Calculations on Ba4Ag3Ga (space group Pmm2) with MS-B86bl yield an electronic density of states near the Fermi level (within about 0.4 eV) of 0.795 states/eV per atom. Calculations on the (100) MnFeSn4 surface (space group I422, no. 97) (6.5 Å film) with LDA yield a work function φ of 4.43 eV. Calculations on CoCuCr2O8 (space group C2/m, no. 12) with MACE-MPA-0 (machine-learned potential) yield a V/N of 12.7 Å³/atom. Calculations on a neutral vacant sodium site in NaLi2LaBi2 (space group C2/m, no. 12) (24-atom cell, from the pure elements) with r2SCAN+rVV10 (remark: doubtful: it includes the strain energy of another functional's geometry) yield an E_f of 1.19 eV. Calculations on Cd substituting for In in InBiO2 (space group R-3m) (1 in 7) with GGA-PBEsol yield an electronic density of states near the Fermi level (within about 0.4 eV) of 0.142 states/eV per atom. Calculations on substitutional ruthenium on the cobalt site in CoSn2 (space group I4/mcm, no. 140) (1 in 8) with r2SCAN+rVV10 yield an electronic density of states near the Fermi level (within about 0.4 eV) of 0.504 states/eV per atom. With HSE06, we obtain for the (11-20) Ba2PI surface (space group R-3m, no. 166) (4.7 Å film) a calculated Eg of 2.00 eV. With GGA-PBEsol, we obtain for W5Ta3Mo (space group Imm2, no. 44) a V/N of 16.2 Å³/atom. Calculations on the (100) surface of CuIrS2 (space group C2/m) (11.7 Å film) with optB86b-vdW yield an E_vac − E_VBM of 4.21 eV. With DSH+SOC, we obtain for a neutral vacant selenium site (site 4 of 8) in Cd5Zn3Se8 (space group P3m1, no. 156) (48-atom cell) a calculated maximum gap around the Fermi energy of 2.017 eV and a calculated energy of the lowest unoccupied state relative to the highest occupied state of 2.017 eV. With HSE06, we obtain for substitutional germanium on the arsenic site in Ga4P3As (space group P222_1, no. 17) (1 in 4) (remark: doubtful: it includes the strain energy of another functional's geometry) a ΔE_sub of 1.92 eV. Calculations on the (100) surface of FrAgF5 (space group C2/m) (13.3 Å film) with r2SCAN+rVV10+SOC yield a work function φ of 8.65 eV.